1. elemental silicon, defect pair of the Co interstitial and substitutional Zn (Co_i–Zn_Si), charge -1, spin 1, about C3v symmetry, nucleus: Si with 4 Si at 2.35 to 2.36 Å, 4.6 Å from the atom with the most spin, mean of 3 alike: DD-PBE0 on HSE06 geometries Voronoi spin population of the atom 0.008 electrons
2. monoclinic hafnium(IV) oxide, defect pair of Ca on the Hf site and C on the O site (Ca_Hf–C_O), charge 0, spin 1, on the O site with 3 Hf at a mean 2.08 Å, about C1 symmetry, nucleus: Hf with 6 O at 2.02 to 2.28 Å and 1 C at 2.51 Å, 2.51 Å from the atom with the most spin: DD-PBE0 on HSE06 geometries Voronoi spin population of the atom 0.080 electrons